Computed values

With PBE, we obtain for a neutral O vacancy (site 4 of 6) in La3YO6 [P3m1] (30-atom cell, from the pure elements) a formation energy E_f of 6.59 eV.
Calculations on NiAs-type TiAs (11-20) [P63/mmc] (d_slab = 7.2 Å) with PBE yield a DOS near EF (about ±0.4 eV) of 0.760 states/eV per atom.
Calculations on a (110)-oriented slab of NiAl (with a thickness of about 10 Å) with PBEsol yield a WF of 4.85 eV.
With r²SCAN, we obtain for a germanium-for-silicon substitution in CaMnSi [P4/nmm] (site fraction 1/8) (remark: doubtful: it includes the strain energy of another functional's geometry) a substitution energy of -0.01 eV.
With PBEsol, we obtain for a neutral indium monovacancy (site 3 of 4) in In4Ga3As7 [Cm] (42-atom supercell) a mean outward NN displacement Δr around the defect of -0.443 angstrom and a largest displacement of a host atom of 0.451 angstrom.
With PBEsol, we obtain for a bromine-for-selenium substitution (site 2 of 3) in ordered CdSe0.75Te0.25 [Cm] (site fraction 1/12) a substitution energy of 0.46 eV.
With LDA, we obtain for the (010) surface of LaYO3 [P21/m] (5.6 Å film) a surface energy per unit area of 1.46 J m⁻².
As measured, BeTa2 (I4/mcm) has a = 5.99, c = 4.85 Å (CuAl2 type). With PBEsol, we obtain for BeTa2 [I4/mcm] an a-axis lattice constant of 5.989 angstrom, a cell length c of 4.840 angstrom, a theoretical density of 14.19 g/cm^3, a ⟨dNN⟩ of 2.509 angstrom and a min. internuclear distance of 2.420 angstrom.